Simulation summary

RbFeTe2 (C2/c) by DFT (PBE) => cell length a 8.041 angstrom, unit cell dimension b 13.02 angstrom, unit-cell parameter c 5.981 angstrom
beta-Ge3N4 (P63/m), (0001) surface, 7.8 Å film by HSE06@PBE => theoretical minimum direct energy gap 1.853 eV
ScAlN2 (R-3m) by DFT (PBE) => mean atomic volume 10.0 Å^3/atom
Mo2Se3Te (P3m1), As substituting for Se (site 2 of 3), under -1.5% of biaxial strain in the (0001) plane, 1 in 27 by PBE+D3(BJ) => cell length a 3.281 angstrom, unit-cell parameter c 12.94 angstrom, mean dopant–neighbour distance over the 3 closest atoms 2.550 angstrom, volumetric strain based on volume per atom -0.773 %